1. NH3 adsorbed on Ru(0001) precovered with 1.3 dmpd per nm², 1.59 nm² cell, dmpd: 2,4-dimethylpentadienyl: r2SCAN+rVV10//rev-vdW-DF2 (remark: the same calculation in rev-vdW-DF2 missed its lab check on clean surfaces; the clean surface's cell may differ in width) weakening of adsorption relative to the clean surface (positive if weaker) 0.33 eV
2. CH3O adsorbed on Mo(110) precovered with 1.7 PhEt per nm², 1.75 nm² cell, PhEt: ethylbenzene: optB88-vdW//rev-vdW-DF2 (remark: the same calculation in rev-vdW-DF2 missed its lab check on clean surfaces; the search may have missed a lower arrangement of the layer; the clean surface's cell may differ in width) weakening of adsorption relative to the clean surface (positive if weaker) 0.19 eV
3. HCO adsorbed on Rh(111) precovered with 9.9 CO per nm², 1.01 nm² cell: r2SCAN+rVV10//rev-vdW-DF2 (remark: the same calculation in rev-vdW-DF2 missed its lab check on clean surfaces; an adsorbed state may be short-lived; the slab's lower magnetic state isn't used) weakening of adsorption relative to the clean surface (positive if weaker) 0.35 eV